DFT results

At the r²SCAN+D3(BJ) level, RbNa3Br4 (Pm-3m) (remark: doubtful: it includes the strain energy of another functional's geometry) shows an energy of mixing from NaBr and RbBr in the Fm-3m structure of 91.69 meV/atom.